First-principles data

Calculations on ordered Mg0.5Hg0.5S [P-4m2] with HSE06@PBE yield a calculated band gap Eg of 2.13 eV.